HSE06 hybrid DFT run on CaHf2Ir2 (space group I4/mmm) finished: electronic DOS in a window of about ±0.4 eV centered on the Fermi energy = 0.503 states/eV per atom
GGA-PBEsol run on (100) intermetallic ZrIn₃ surface (space group I4/mmm), film thickness 6.3 Å (remark: doubtful) finished: electronic DOS in a window of about ±0.2 eV centered on the Fermi energy = 0.862 states/eV per atom
rev-vdW-DF2 run on tantalum tungsten boride TaW₂B₄ (space group Immm), (010) facet, film thickness 8.0 Å finished: work function Φ = 5.2 eV
r2SCAN+D3(BJ) run on Hf₂TiSe₃Te₃ (space group P3m1), Bi_Te (site 1 of 3), 1 of 12 replaced finished: electronic DOS in a window of about ±0.4 eV centered on the Fermi energy = 0.269 states/eV per atom
r2SCAN meta-GGA run on intermetallic Sr₅Ag₂In (space group Fmmm), neutral Vac_In, 32-atom cell, chemical potentials of the pure elements finished: energy of formation = 1.8 eV
GGA-PBEsol run on strontium tantalum niobium oxide SrTa₂Nb₂O₆ (space group P4/mmm), neutral Vac_O (4-fold site), 33-atom cell, chemical potentials of the pure elements finished: energy of formation = 6.3 eV
r2SCAN meta-GGA run on intermetallic La₂YPt₂ (space group P4/mbm), neutral Y_La, 30 atoms per supercell finished: electronic DOS in a window of about ±0.4 eV centered on the Fermi energy = 0.926 states/eV per atom
BEEF-vdW run on Y3Cu8Ga (space group Cm), Ta substituting for Y (next to 12 Cu, 1 Ga and 3 Y), 1 in 9 finished: electronic DOS in a window of about ±0.4 eV centered on the Fermi energy = 0.587 states/eV per atom